Calculated properties

initial complex of Ni(C$_2$H$_5$)Cl with Zn(C$_2$H$_5$)$_2$ on the gas-phase ligand-exchange pathway to Ni(C$_2$H$_5$)$_2$ + Zn(C$_2$H$_5$)Cl, singlet / ωB97X-D3(BJ) / Mayer bond order of the longer additional Ni-H bond between the two reactants 0.13 / sum of Hirshfeld charges on the atoms of the first reactant 0.05 e